Calculations on KBaTeBr (space group P3m1) with vdW-DF-cx yield a crystal density of 3.91 g cm⁻³. Calculations on ZrTe2I2 (space group C2/m) with r2SCAN+rVV10 yield a crystal density of 5.68 g cm⁻³, a formation energy with respect to competing phases of 13 meV/atom and an E_coh of 3.63 eV atom⁻¹. With r2SCAN meta-GGA, we obtain for NaLuW2O8 (space group I-4) a crystal density of 7.83 g cm⁻³, a formation energy with respect to competing phases of 6 meV/atom and an E_coh of 6.39 eV atom⁻¹. With r2SCAN+rVV10, we obtain for PdPtCl6 (space group P-1) a crystal density of 4.88 g cm⁻³, a formation energy with respect to competing phases of 50 meV/atom and an E_coh of 2.92 eV atom⁻¹. With r2SCAN+rVV10, we obtain for CsBiSnSe3 (space group P3m1) a crystal density of 6.13 g cm⁻³, a formation energy with respect to competing phases of 21 meV/atom and an E_coh of 3.24 eV atom⁻¹. Calculations on Sr2Mg2In (space group Immm) with GGA-PBEsol yield a crystal density of 3.49 g cm⁻³ and a DOS at the Fermi level of 0.68 per eV per atom. With GGA-PBEsol, we obtain for NaAu (space group P6_3/mmc) a crystal density of 8.69 g cm⁻³ and a DOS at the Fermi level of 0.28 per eV per atom. Calculations on epsilon-Ti2N with r2SCAN meta-GGA yield a crystal density of 4.95 g cm⁻³, a formation energy with respect to competing phases of -70 meV/atom, an E_coh of 6.18 eV atom⁻¹ and a DOS at the Fermi level of 0.45 per eV per atom. In experiments on it, the density is 4.91 g/cm³ (X-ray density). With r2SCAN meta-GGA, we obtain for Ca3InH (space group Pm-3m) a crystal density of 3.18 g cm⁻³ and a DOS at the Fermi level of 0.47 per eV per atom. With r2SCAN meta-GGA, we obtain for LiCoAs (space group P4/nmm) a crystal density of 5.44 g cm⁻³, a formation energy with respect to competing phases of -9 meV/atom and a DOS at the Fermi level of 0.54 per eV per atom. With r2SCAN meta-GGA, we obtain for Tl2Sr2(CO3)3 (space group I2_13) a crystal density of 5.37 g cm⁻³, a formation energy with respect to competing phases of 27 meV/atom and an E_coh of 5.48 eV atom⁻¹. Calculations on ThIrPd2 (space group P4/mmm) with r2SCAN meta-GGA yield a crystal density of 14.61 g cm⁻³, an E_coh of 6.14 eV atom⁻¹ and a DOS at the Fermi level of 0.423 per eV per atom.